Formula & Case & Theory & Remark & Result \\
\hline
Ru(0001)-(2×2) with 0.25 ML of O in hcp sites & C atom (in C7H9; bonded to H and 2 C, and to Ru of the surface; C-C 1.46 Å, C-surface Ru 2.15 Å) of the adsorbed product of the step Ru(EtCp)2 → Ru(EtCp)* + EtCp*, coverage 0.99 × 10¹⁴ cm⁻² & RPBE ΔSCF on r2SCAN+rVV10 geometries & its lab check passed, but had no case like this; the product may have lower forms & core-level C 1s binding energy (from the Fermi level, calibrated to one measured line) 283.71 eV \\
OH-terminated amorphous Al$_2$O$_3$ (7.2 OH nm⁻²) & reaction [C5H7O2]* + Mo(cht)(CO)3 → [C5H7O2]Mo(cht)(CO)2* + CO (Mo(cht)(CO)3 = tricarbonyl(cycloheptatriene)molybdenum) at a full inhibitor layer of acetylacetone (enol) (bound by Hacac + OH* → C5H7O2* + H2O; 3.6 per nm²), less one molecule per cell,, 1.11 nm² slab cell, gas phase at 10 Pa & transition-state theory on rev-vdW-DF2//r2SCAN+rVV10 & not checked against measurements; a lower path may exist; from a constrained structure, not a true saddle; one patch of a glass that a learned potential made; the slab has a lower form; the top may be a constrained point on the way into the layer; with estimated vibrations & log10 of the rate constant of the reaction from the adsorbed state in s⁻¹ (250 °C) -15.1 \\
perovskite-type CaTiO$_3$ & (110) film, -2% biaxial epitaxial strain, Pnma, a$_{pc}$ ≤ b$_{pc}$ & PBEsol on r2SCAN+rVV10 geometries & this method missed its lab check & optical permittivity along a 6.25; optical permittivity along b 6.25; optical permittivity along c 6.29 \\
gas-phase dissociation TaF5(PMe3) → TaF5 + PMe3 & - & ωB97M-V//ωB97X-D3(BJ) & not checked against measurements & bond dissociation energy at 0 K 1.26 eV \\
single Si vacancy at the mixed Si/Ta-terminated Ta$_2$Si(110) surface (CuAl$_2$ type) & most stable bulk-truncated termination & r2SCAN + transition-state theory with r2SCAN vibrations & this method missed its lab check on pure metals' adatoms; its lowest form is Ta vacancy plus Ta on Si's site; this ideal face wouldn't be stable in equilibrium & log10 of the defect's own diffusion coefficient in cm²/s at 300 °C (across [001]) -18.6; log10 of the surface mass-transport diffusivity δD in cm³/s at 100 °C (across [001], stoichiometric crystal) -54.7; log10 of the surface mass-transport diffusivity δD in cm³/s at 300 °C (across [001], stoichiometric crystal) -38.6; log10 of the surface mass-transport diffusivity δD in cm³/s at 400 °C (across [001], stoichiometric crystal) -34.1 \\
clean NiSi(010) surface (indexed in Pnma with b as the shortest axis) & Br atom (bonded to Si of the surface; one of 2 alike) of reacted Br2 (split into 2 × Br (on Si)), coverage 0.89 × 10¹⁴ cm⁻² & PBEsol ΔSCF on r2SCAN+rVV10 geometries & not checked against measurements; the thin slab distorts; the surface is metastable, as it has a lower form; other products may be lower & core-level Br 3d5/2 binding-energy shift (relative to Br bonded to Br in gaseous Br2, after adding the adsorbate-free surface's work function) -3.91 eV \\
amorphous HfO2 between TiN(001) electrodes with 5.2 more O per nm² & N atom (bonded to 5 Ti at 2.06 to 2.15 Å; 3.1 Å from the defect's centre; in the electrode's outer plane) at F on O's site (1.9 Å into the amorphous HfO2 from the electrode's outer plane) in a stack & r²SCAN & one small model of the interface; the stack has a lower, rebuilt form & Bader charge of N (ground state) -1.70 e \\
clean Cu(111) & ordered monolayer of the thiol C11H22S (R-SH → RS* + ½ H2, R = undec-10-enyl) & rev-vdW-DF2 & this kind of calculation missed its lab check; without the metal adatoms that real thiolates bind & packing density with the lowest energy per molecule (out of 3.64, 4.55 and 5.21) 3.64 molecules/nm² \\
Ta-substituted 2H-WS$_2$ (P63/mmc, 4.17% of W replaced, N_Ta = 7.7×10²⁰ cm⁻³) & bulk layered structure, periodically repeated neutral impurities, r2SCAN+rVV10 lattice of the pure host, spin-orbit coupling not included & LAK on r2SCAN+rVV10 geometries & the same calculation in HSE06 missed its lab check & optical effective mass along c (undoped host with as many holes in rigid bands) 0.933 m_e; optical effective mass perpendicular to c (undoped host with as many holes in rigid bands) 0.716 m_e \\
the reaction TiBr4(g) + 13 AlH(CH3)2(g) → Al3Ti(s) + 6 Al(CH3)3(g) + 4 Al(CH3)2Br(g) + 13/2 H2(g) & - & RPBE//rev-vdW-DF2 & this method missed its lab check, putting depositions too far uphill & electronic reaction energy -6.79 eV; reaction free energy with each gas at 1 bar (200 °C) -6.78 eV; reaction free energy with each gas at 1 bar (300 °C) -6.84 eV; reaction free energy with each gas at 1 bar (400 °C) -6.90 eV \\
H$_2$SO$_4$-promoted Si–N hydrolysis of the silicon nitride model cluster Si(NHSiH$_3$)$_2$F-NHSiH$_3$ in water & 3 additional explicit water molecules, 1 M preassociated etchant, associative pathway & LC-ωPBE-D3(BJ)/SMD//B3LYP-D4 & this method missed its lab check & Gibbs energy of the sixth transition state relative to the separated reactants (Si-N breaks, 25 °C) 18.9 kJ/mol; Gibbs energy of the product complex relative to the separated reactants (25 °C) -41.3 kJ/mol \\
GaN (P63mc) with S on 2.78% of the N sites (1.2×10²¹ cm⁻³) & periodic array of neutral dopants, at the undoped r2SCAN lattice, no spin-orbit coupling & TASK on r2SCAN geometries & not checked against measurements & number of free electrons per dopant 1 \\
O interstitial at the asymmetric Σ75 (3 -4 0)/(2 -11 10) grain boundary in fcc Rh (misorientation 52.2°) & 164 sites prescreened with a machine-learned potential, this one at rank 2 from the most stable, 0.92 solute atoms per square nanometre & PBEsol & not checked against measurements; the solute changed the boundary's structure & segregation energy from its most stable site in bulk Rh (negative if bound) -1.88 eV \\
amorphous In-Ga-Zn oxide (In:Ga:Zn = 5:1:3) & Zn atom (bonded to 5 O; 3.88 Å from the defect) at interstitial H (charge +1; as a hydroxyl; nearest metals Zn at 2.3 Å, Zn at 2.6 Å, In at 2.6 Å, In at 2.6 Å and Ga at 2.8 Å) & r²SCAN & not checked against measurements; a learned potential made the glass; without the cell's charged background, about 0.2 eV higher per unit of positive charge; with the core hole its sign may differ & initial-state Zn 1s binding-energy shift (relative to its element's mean in the defect-free film) -0.05 eV; initial-state Zn 1s binding-energy shift (relative to the same atom without the defect) 0.06 eV \\
gas-phase ZnBr homolysis to Zn and Br & - & PBE0-D3(BJ)//ωB97X-D3(BJ) & not checked against measurements & bond dissociation energy at 0 K 1.75 eV \\
α-cristobalite SiO$_2$(101) slab with single (Q3) silanols at a coverage of 4.9 nm⁻² & C atom (in a molecule with no bond to the surface; bonded to 2 H and 2 C; one of 4 alike) of intact adsorbed HexSH, coverage 0.61 × 10¹⁴ cm⁻² & PBEsol ΔSCF on r2SCAN+rVV10 geometries & its lab check passed, but had no case like this & core-level C 1s binding energy (from the vacuum level of the adsorbate-free surface, calibrated to one measured line) 289.89 eV \\